crystal	space group	case	theory	remark	enthalpy of formation [eV/atom]
Mn<sub>3</sub>Ni<sub>2</sub>VO<sub>8</sub>	No. 12	-	PBE+U	-	-1.9
AgSiF6	#2	-	WC	-	-2.5
MnPtNiGe	No. 216	-	DFT (PBEsol)	-	-0.2
CrSb	No. 194	started as wurtzite	MACE-MPA-0 (machine-learned potential)	-	0.4
LaScAl<sub>2</sub>O<sub>6</sub>	No. 121	-	DFT (PBE)	-	-3.2
AuBi<sub>3</sub>	No. 225	-	DFT (r2SCAN)	-	0.3
W3MoO12	Cm	-	DFT (LDA)	doubtful: it includes the strain energy of another functional's geometry	-2.4
Ga4Sb3Bi	Cc	-	PET-OMat-S+D3(BJ) (machine-learned potential)	-	0.0
MnCl2	-	sheet	DFT (r2SCAN)	not the ground state	-1.6
CrNbAs<sub>2</sub>Cl<sub>2</sub>	No. 10	-	DFT (PBEsol)	-	-0.5
W<sub>2</sub>SeTe<sub>3</sub>	No. 187	P3m1 order with 0% unlike pairs	rVV10	-	-0.1
Cd4HgSe5	P3m1	P3m1 order with 10% unlike pairs	DFT (PBEsol)	-	-0.5
Sn<sub>2</sub>GePb	No. 6	-	LAK	doubtful: it includes the strain energy of another functional's geometry	0.1
WMoIrAg	No. 25	-	SevenNet-0 (machine-learned potential)	doubtful: it relaxed to a cell whose proportions differ from the given one's by over 8%	0.1
La3Al	Pm-3m	-	DFT (PBEsol)	-	-0.2
Nb4AsP3	C2	-	DFT (r2SCAN)	-	-1.0
Li4MgPbO4	C2/m	-	DFT (PBEsol)	-	-1.7
SnGe<sub>3</sub>Te<sub>4</sub>	No. 12	-	DFT (PBE)	doubtful: it includes the strain energy of another functional's geometry	-0.1
ZrTiN<sub>2</sub>	No. 187	-	DFT (LDA)	-	-2.0
WRuN<sub>2</sub>	No. 25	-	DFT (PBEsol)	doubtful: it includes the strain energy of another functional's geometry	0.1
K3GdV2O8	P-3m1	-	PBE+U	-	-2.7
YScInN3	C2/m	C2/m order with 71% unlike pairs	SevenNet-0 (machine-learned potential)	-	-1.1
Hf2Mo2S3Te5	Pm	-	PBE+D3(BJ)	-	-0.7
Cu<sub>6</sub>InBi	No. 25	-	PBE+SOC	doubtful: it includes the strain energy of another functional's geometry	0.1